First-principles data

[SevenNet-l3i5 (machine-learned potential)] TaRuIrCu (Pmmm) (remark: doubtful: it relaxed to a cell whose proportions differ from the given one's by over 8%): heat of formation = -0.32 eV/atom
[SCAN] Al2Hg2ScBa (P-3m1): heat of formation = -0.60 eV/atom
[r²SCAN+D4] AlB2P2Sb (P3m1) (remark: doubtful: it includes the strain energy of another functional's geometry): heat of formation = -0.07 eV/atom
[AM05] Sc3NiGa2Al3 (P-62m): heat of formation = -0.70 eV/atom